Calculated properties

Crystal  Symmetry  Method  Lowest optical phonon at the zone centre (negative if imaginary) [cm⁻¹]
Ag$_{2}$CuSn  P2$_{1}$/m  SevenNet-0 (machine-learned potential)  60.27
HfZrSnSe$_{6}$  P312  PBE+D3(BJ)  38.66
Mo$_{3}$S$_{4}$Se$_{2}$  Cm  PET-OMAD-S+D3(BJ) (machine-learned potential)  122.6
C  R$\bar{3}$m  rev-vdW-DF2  14.13
WSiC$_{2}$  R3m  PBE  136.4
FePd  R-3m  MACE-MPA-0 (machine-learned potential)  102.0
HgZn5Te6  Cm  Stillinger-Weber (force field)  53.31
MnVN$_{2}$  R$\bar{3}$m  SevenNet-l3i5 (machine-learned potential)  -102.5
Ni$_{2}$SeTe  P4mm  PBE+D3(BJ)  111.1
BiSbSTe$_{2}$  R3m  PET-OMat-S+D3(BJ) (machine-learned potential)  49.13
MnFe$_{3}$  C2/m  PET-OMat-S (machine-learned potential)  119.5
WMo$_{3}$  C2/m  EAM (force field)  127.7
CoNiB  Fmmm  SevenNet-l3i5 (machine-learned potential)  89.21
RuPdSi$_{4}$  R$\bar{3}$m  PET-OMat-S (machine-learned potential)  59.44
Ag$_{2}$In$_{3}$  P$\bar{3}$m1  PET-OMat-S (machine-learned potential)  48.82
TiTaCoAl$_{3}$  Amm2  MACE-MPA-0 (machine-learned potential)  102.7
WMoSi$_{4}$  C2/m  PET-OMAD-S (machine-learned potential)  112.0
Fe$_{2}$Co$_{5}$  C2/m  PET-OMat-S (machine-learned potential)  116.3
Zn$_{2}$AsI  P3m1  PET-MAD-S 1.6 (machine-learned potential)  47.17
Hf$_{2}$S$_{3}$Se  Cm  PBEsol+D3(BJ)  59.65
TiWC  P3m1  PET-MAD-S 1.6 (machine-learned potential)  171.8
H$_{4}$CdZnO$_{4}$  P2/m  MACE-MPA-0+D3(BJ) (machine-learned potential)  42.83
Zn5SeTe4  I-4  PET-MAD-S 1.6 (machine-learned potential)  68.47
Ga$_{3}$PAsSb  P3m1  PBE  43.77
AgBiPCl  R3m  PET-MAD-S 1.6+D3(BJ) (machine-learned potential)  52.16
Na$_{3}$PSe$_{4}$  P$\bar{4}$2$_{1}$c  PET-OMAD-S (machine-learned potential)  22.90
AgAl$_{5}$  P2/m  LDA  82.17
InGaSeTe  R3m  PBE+D3(BJ)  42.36
LiNiCdIn  F$\bar{4}$3m  PET-OMat-S (machine-learned potential)  122.6
TiTaAl$_{4}$  Amm2  SevenNet-l3i5 (machine-learned potential)  135.3
YGaAlN3  P21  SevenNet-0 (machine-learned potential)  127.2
Ti$_{3}$Ta$_{2}$NbC$_{6}$  C2/m  PET-OMat-S (machine-learned potential)  119.8